{"formula": "Cs₂RbBi₂Ta₃O₁₂", "sg": "Cm, No. 8", "xc": "r²SCAN+rVV10", "ρ [g/cc]": 6.47, "decomposition energy ΔEd (compound minus competing phases) [meV atom⁻¹]": 66, "cohesive energy (E_coh) [eV/atom]": 5.78}
{"formula": "Sr₂₃SiO₂₄", "sg": "Cm, No. 8", "xc": "DFT (r2SCAN)", "ρ [g/cc]": 4.87, "decomposition energy ΔEd (compound minus competing phases) [meV atom⁻¹]": 82}
{"formula": "Be₈Se₃S₅", "sg": "P3m1, No. 156", "xc": "hybrid DFT (HSE06)", "total magnetic moment per atom [Bohr magnetons per atom]": 0.0}
{"formula": "Li₁₂Al₁₃O₂₆", "sg": "P1̄, No. 2", "case": "(010) facet", "xc": "DFT (r2SCAN)", "electron work function [eV]": 6.8}
{"formula": "W2Re5Fe6", "sg": "R-3m", "xc": "DFT (r2SCAN)", "formation energy [eV/atom]": 0.1}
{"formula": "Zr2GaSb3", "sg": "P-4m2", "xc": "DFT (r2SCAN)", "formation energy [eV/atom]": -0.7}
{"formula": "InTi4N3", "sg": "P63/mmc", "case": "(10-12) surface", "xc": "DFT (r2SCAN)", "electron work function [eV]": 3.3}
{"formula": "Ta₂MnCo₃", "sg": "P6₃/mmc, No. 194", "xc": "DFT (r2SCAN)", "formation energy [eV/atom]": -0.1}
{"formula": "BiZr9Te17", "sg": "P3m1", "xc": "DFT (r2SCAN)", "calculated band-gap energy [eV]": 0.0}
{"formula": "Mg₃Ga₃N₅", "sg": "R3m, No. 160", "xc": "hybrid DFT (HSE06)", "mean atomic volume [A^3/atom]": 12}
{"formula": "Zr3Co4Ge4", "sg": "Immm", "xc": "DFT (r2SCAN)", "bulk elastic modulus [GPa]": 155}
{"formula": "Li₇BiTe₂", "sg": "I4/mmm, No. 139", "case": "neutral vacancy on the Te sublattice, Te-rich growth conditions", "xc": "r²SCAN+rVV10", "E_form [eV]": 4.3}
{"formula": "Ba8Sn3Sb4O24", "sg": "Cmmm", "case": "(201) surface", "xc": "DFT (r2SCAN)", "surface energy σ [J m-2]": 1.1}
{"formula": "Cu₃Ir₃S₈", "sg": "R3̄m, No. 166", "xc": "DFT (r2SCAN)", "calculated band-gap energy [eV]": 0.0}
{"formula": "YNiSi", "sg": "Pnma, No. 62", "xc": "DFT (r2SCAN)", "calculated band-gap energy [eV]": 0.0}
{"formula": "Ac₃Cu₄Si₄", "sg": "Immm, No. 71", "xc": "DFT (PBEsol)", "formation energy [eV/atom]": -0.5}
{"formula": "CsTaSiS₅", "sg": "P1̄, No. 2", "xc": "HSEsol", "total magnetic moment per atom [Bohr magnetons per atom]": 0.0}
{"formula": "Y2W2O7", "sg": "I41/a", "xc": "r²SCAN+U", "bulk elastic modulus [GPa]": 200}
{"formula": "Ga₂GeO₅", "sg": "C2/c, No. 15", "xc": "an optimally tuned hybrid (PBE-based, with a spin-orbit correction)", "excess of the minimum direct energy gap over Eg as predicted by the optimally tuned hybrid [eV]": 0.05}
{"formula": "BaGeSiO5", "sg": "P212121", "case": "carriers: electrons", "xc": "HSE06 with spin-orbit coupling where it matters, over all directions", "electron band mass [m_e]": 0.52}
{"formula": "Ag₃BiAl₄O₁₂", "sg": "Im3̄, No. 204", "xc": "DFT (r2SCAN)", "mean atomic volume [A^3/atom]": 10}
{"formula": "SiB₃₁P₃₂", "sg": "P4̄3m, No. 215", "xc": "r²SCAN+rVV10", "bulk elastic modulus [GPa]": 169}
{"formula": "Y₆In₃O₂", "sg": "I4/mmm, No. 139", "xc": "r²SCAN+rVV10", "remark": "with most of the surface rearranged", "elongation ratio of the Wulff shape": 1, "Wulff shape flatness": 1.27, "weighted surface energy γ̄ (Wulff shape) [J m-2]": 1.07, "nanoparticle formation energy (size 5 nm) [eV/atom]": -1.299, "sphericity of the equilibrium crystal shape": 0.93}
{"formula": "MgPd₃Te₄", "sg": "P3̄m1, No. 164", "xc": "DFT (PBEsol)", "total magnetic moment per atom [Bohr magnetons per atom]": 0.0}